## Mg-substituted polar orthorhombic Hf0.75Zr0.25O2 with Mg on 6.25% of cation sites and 3.12% of the O sites vacant to compensate it, stress-free, one quasi-random Hf23Zr7Mg2O62 cell
r2SCAN+rVV10 results
Bader charge of Mg (average): 1.77 e
Bader charge of Hf (average): 2.73 e
Bader charge of Zr (average): 2.68 e
Bader charge of O (average): -1.37 e

## Mg,Mo:HfO2, orthorhombic Pbcn, 3.12% Mg + 3.12% Mo on cation sites, stress-free, one quasi-random Hf30MgMoO64 cell
r2SCAN+rVV10 results
Bader charge of Mg (average): 1.77 e
Bader charge of Hf (average): 2.73 e
Bader charge of Mo (average): 2.91 e
Bader charge of O (average): -1.35 e

## Mg-substituted polar orthorhombic HfO2 with Mg on 3.12% of cation sites and 1.56% of the O sites vacant to compensate it, clamped to the polar phase's (001) plane at +2% biaxial strain, in its own lowest orientation, one quasi-random Hf31MgO63 cell
r2SCAN+rVV10 results
Bader charge of Mg (average): 1.77 e
Bader charge of Hf (average): 2.73 e
Bader charge of O (average): -1.37 e

## Mg and Hf co-doped wurtzite AlN (16.7% and 16.7% of cation sites, respectively), (0001) film at 0% biaxial strain, one quasi-random Al32Mg8Hf8N48 cell
r2SCAN+rVV10 results
Bader charge of Mg (average): 1.70 e